DFT results

Q: What does r2SCAN give for In2Al5P3As4 in R3m (-3% uniaxial strain along [0001])?
A: The lowest optical phonon at the zone centre (negative if imaginary) is 37.92 cm⁻¹, the mean electronic relative permittivity is 8.400 and the long-wavelength refractive index (mean over directions) is 2.898.

Task: estimate the PBEsol result for CaZn3SeTe3 in R3m (-1.6% biaxial strain in the (0001) plane).
Answer: lowest optical phonon at the zone centre (negative if imaginary) 14.98 cm⁻¹, mean electronic relative permittivity 7.492 and long-wavelength refractive index (mean over directions) 2.737

Task: estimate the PBEsol result for InGaAl3N5 in R3m.
Answer: lowest optical phonon at the zone centre (negative if imaginary) 72.50 cm⁻¹

Q: What does MACE-MPA-0 (machine-learned potential) give for PrOF in P4/nmm?
A: The lowest optical phonon at the zone centre (negative if imaginary) is 88.72 cm⁻¹.